Simulation summary

At the PET-OMat-S (machine-learned potential) level, Ta2Si (I4/mcm) (-1.5% equibiaxial strain in (100)) shows an energy difference ΔE with respect to the unstrained lattice of 7.736 meV atom⁻¹ and a mean in-plane stress σ_∥ (positive = tensile) of -5.128 GPa. At the DFT-LDA level, NbSrSbS6 (P312) shows a unit-cell edge length a of 6.407 Å, a c-axis length of 6.093 Å, a density of 3.793 g/cm3, an average distance from each atom to its closest neighbor of 2.486 Å, a shortest S–neighbor distance in the first coordination shell of 2.418 Å and a maximum first-shell S–neighbour separation r_max of 2.495 Å. At the GGA-PBE level, a sheet of SnGeO4 (-1.6% uniaxial strain along a shortest lattice vector) shows an E_vac − E_VBM of 8.4 eV. According to SCAN, Ba2Sn2Se3Te3 (Cm) (remark: doubtful: it includes the strain energy of another functional's geometry) has a formation energy of -0.9 eV atom⁻¹. At the SevenNet-l3i5 (machine-learned potential) level, MoTiN2 (P-3m1) (7.5 GPa) shows a volume per atom of 10 Å3/atom. According to GGA-PBE, Rb5Cl4I (P4/mmm) has a bulk elastic modulus of 11 GPa. At the HSE06 hybrid DFT level, TiSiC2 (P3m1) shows a calculated E_g^dir of 2.236 eV. According to rigid-ion Morse (force field), TiZrBa2O6 (Amm2) (-3% equibiaxial strain in (001)) (remark: doubtful) has an energy difference ΔE with respect to the unstrained lattice of 28.19 meV atom⁻¹ and a mean in-plane stress σ_∥ (positive = tensile) of -11.35 GPa. At the GGA-PBE level, FeVP2S6 (C2) shows a largest on-site spin moment of 2.990 μ_B. According to GW (G₀W₀@PBE), Al4SbAs3 (P-43m) has a calculated bandgap energy of 1.3 eV. According to HSE06 hybrid DFT, an atomically thin sheet of In2TeSe (uniaxial strain ε_yy = +1%, y in-plane and ⊥ shortest lattice vector) (remark: doubtful) has an E_vac − E_VBM of 5.8 eV. At the MACE-MPA-0 (machine-learned potential) level, NiZrSi2 (Pmn21) shows a softest optical mode frequency at q = 0 (negative if unstable) of 109.0 cm^-1.